{"formula": "film of Zr2Ni on ZnO (000-1)", "xc": "r²SCAN", "interfacial energy per unit area (γ_int) [J/m^2]": -6.96}
{"formula": "film of Nb5Si3 on Si (111)", "xc": "r²SCAN", "interfacial energy per unit area (γ_int) [J/m^2]": 1.29}
{"formula": "film of Pd2As on 6H-SiC (000-1)", "xc": "r²SCAN", "interfacial energy per unit area (γ_int) [J/m^2]": 0.95}
{"formula": "film of BeCu on 3C-SiC (110)", "xc": "r²SCAN", "interfacial energy per unit area (γ_int) [J/m^2]": 2.44}
{"formula": "HfN on 4H-SiC(000-1)", "xc": "r²SCAN", "interfacial energy per unit area (γ_int) [J/m^2]": 0.65}
{"formula": "film of Ta5Si3 on Si (111), with segregated Pt", "xc": "r²SCAN", "interfacial energy per unit area (γ_int) [J/m^2]": 0.97}
{"formula": "film of Rh on Si (110)", "xc": "r²SCAN", "interfacial energy per unit area (γ_int) [J/m^2]": -4.01}
{"formula": "film of Zn on ZnS (110)", "xc": "r²SCAN", "interfacial energy per unit area (γ_int) [J/m^2]": 0.81}
{"formula": "Li on α-Ga2O3(0001)", "xc": "r²SCAN", "interfacial energy per unit area (γ_int) [J/m^2]": -6.93}
{"formula": "film of ZrSi on Si (111), with segregated Ge", "xc": "r²SCAN", "interfacial energy per unit area (γ_int) [J/m^2]": 0.83}
{"formula": "film of PtSi on GaSb (110)", "xc": "r²SCAN", "interfacial energy per unit area (γ_int) [J/m^2]": 0.44}
{"formula": "film of PtSn4 on CdZnTe2 (110)", "xc": "r²SCAN", "interfacial energy per unit area (γ_int) [J/m^2]": 0.54}